Computed values

Task: estimate the transition-state theory on r2SCAN+rVV10 result for the etch step (*O)2SiF2 + HCl(g) → (*O)SiClF2 + *OH (HCl breaking the Si-O back bond; once the site has reacted with 2 HF) on bare α-quartz SiO2(0001), closed by siloxane bridges (1.44 nm² cell) (remark: this method missed its lab check on barriers).
Answer: log10 reaction rate (s⁻¹ per free site, from gas, 1 Torr, 25 °C) -13.6, log10 reaction rate (s⁻¹ per free site, from gas, 1 Torr, 250 °C) -6.9, log10 reaction rate (s⁻¹ per free site, from gas, 1 Torr, 600 °C) -3.1, log10 of the rate constant in s⁻¹ for reaction from the adsorbed state at 25 °C -8.0 and log10 of the rate constant in s⁻¹ for reaction from the adsorbed state at 250 °C 0.2

Q: What does transition-state theory on HSE06-D3(BJ)//r2SCAN+rVV10 give for the etch step (*Si)(*SiH)2Si• + CHF3(g) → (*Si)(*SiH)2SiF + CHF2(g) (the dangling bond taking F from CHF3) on Si(110), with one H on each top Si atom (1.25 nm² cell) (remark: this method missed its lab check on barriers; semilocal DFT tends to lower or remove radicals' barriers)?
A: The log10 reaction rate (s⁻¹ per free site, from gas, 1 Torr, 25 °C) is -18.5, the log10 reaction rate (s⁻¹ per free site, from gas, 1 Torr, 250 °C) is -9.2, the log10 reaction rate (s⁻¹ per free site, from gas, 1 Torr, 600 °C) is -4.0, the log10 of the rate constant in s⁻¹ for reaction from the adsorbed state at 25 °C is -10.4 and the log10 of the rate constant in s⁻¹ for reaction from the adsorbed state at 250 °C is -0.3.

Task: estimate the transition-state theory on r2SCAN+rVV10 result for the reaction SiCl4 → SiCl3* + Cl* (dissociative adsorption) on bare Ge(100) with asymmetric dimers in a p(2×2) arrangement (slab model with a 1.28 nm² lateral cell) (remark: this method missed its lab check on barriers).
Answer: base-10 logarithm of the per-site rate (s⁻¹, per free site) of barrier crossing from the gas at 1 Torr and 100 °C 0.6, base-10 logarithm of the per-site rate (s⁻¹, per free site) of barrier crossing from the gas at 1 Torr and 200 °C 0.8, base-10 logarithm of the per-site rate (s⁻¹, per free site) of barrier crossing from the gas at 1 Torr and 300 °C 0.9, base-10 logarithm of the per-site rate (s⁻¹, per free site) of barrier crossing from the gas at 1 Torr and 400 °C 1.1, log10 of the rate constant in s⁻¹ from the adsorbed state at 100 °C 6.4 and log10 of the rate constant in s⁻¹ from the adsorbed state at 200 °C 7.6